DFT results

At the GGA-PBE level, monoclinic Ge5SSeTe3 in Cm, monoclinic (uniaxial [010] strain of +3%) shows a lattice parameter a of 7.480 Å, a unit cell dimension b of 4.224 Å, a c lattice constant of 16.59 Å, a crystallographic density D_x of 5.477 g cm⁻³, an average distance from each atom to its closest neighbor of 2.681 Å and a shortest bond length from Se to its first coordination sphere of 2.626 Å.

At the GGA-PBE level, tetragonal Sr2HfTiO6 in I4/m, tetragonal (uniaxially strained by +2% along [110], zero transverse strain) (remark: doubtful) shows an electron effective mass of 0.83 m_0.